{"compound": "P solute at the Σ5(210)[001] STGB in bcc Mo", "system": "one impurity atom per 0.89 nm²", "method": "DFT-PBEsol", "remark": "only its sign in r2SCAN was checked against measurements", "solute-induced change in the work of separation per solute atom in the Rice-Wang model, lowest-energy site on either fracture surface (negative = embrittling) [eV]": -0.73}
{"compound": "F segregated at the Σ5 (310)[001] symmetric tilt grain boundary in fcc Cu", "system": "one impurity atom per 0.81 nm²", "method": "DFT-r2SCAN", "remark": "only its sign was checked against measurements", "solute-induced change in the work of separation per solute atom in the Rice-Wang model, lowest-energy site on either fracture surface (negative = embrittling) [eV]": -1.67, "Δ(2γ_int), solute at its most stable site on either fracture surface [J m⁻²]": -0.33}